{"formula": "monoclinic K3CuZn2F9", "sg": "C2/m, no. 12", "xc": "r2SCAN+U", "abs(C_Q) for Zn [MHz]": 4.24, "highest Zn NQR frequency [MHz]": 1.27}